* PbBi2ZrO6 in R3, R3-type order, 20% pairs of dissimilar atoms: HSE (remark: doubtful: it includes the strain energy of another functional's geometry) configurational energy relative to the ordered R3 structure containing 100% unlike pairs 11.53 meV atom⁻¹
* Sc2AlBiO6 in R3, R3-type order, 25% pairs of dissimilar atoms: GGA-PBE (remark: doubtful: it includes the strain energy of another functional's geometry) configurational energy relative to the ordered R3 structure containing 100% unlike pairs -26.29 meV atom⁻¹
* Y2LuScO6 in R3, R3-type order, 50% pairs of dissimilar atoms: GGA-PBE configurational energy relative to the ordered R3 structure containing 100% unlike pairs 11.14 meV atom⁻¹